Simulation summary

Formula & System & Theory & Remark & Specific resistance added to the clean boundary's [fΩ m²] & Specific resistance [fΩ m²] & Mean electron reflection probability [%] & Landauer conductance per area [×10¹⁵ S/m²] \\
\hline
W substituting for Al at the Σ5 (310)[001] symmetric tilt grain boundary in θ-CuAl2 & 1.1 solute atoms per nm² & r2SCAN + Landauer transport & this method missed its lab check on pure metals' clean boundaries; may include another fault beside the boundary; may not be converged & 0.268 & 0.770 & 41.6 & 0.5405 \\
H solute at the fcc Ir Σ5 (001) twist boundary & interstitial, 2.71 solute atoms per nm² & LAK + Landauer transport & the same calculation in r2SCAN missed its lab check on pure metals' clean boundaries; may not be converged & 0.027 & 0.651 & 56.5 & 0.8675 \\
manganese at a Σ3 (112)[1-10] symmetrical tilt grain boundary in face-centered cubic copper & substituting for Cu, 6.39 solute atoms per nm² & r2SCAN + Landauer transport & this method missed its lab check on pure metals' clean boundaries; what a magnetic solute adds depends strongly on the functional; may not be converged & 0.145 & 0.250 & 22.0 & 0.8793 \\